compound & space group & case & method & remark & surface energy [J/m2] \\
\hline
yttrium aluminum germanide YAlGe & Cmcm & (100) surface, t$_{film}$ = 8.1 Å & r²SCAN & doubtful: it includes the strain energy of another functional's geometry & 1.23 \\
intermetallic FeCoNi$_{2}$ & Pmmm & (110) surface, t$_{film}$ = 4.0 Å & MACE-MPA-0 (machine-learned potential) & - & 1.88 \\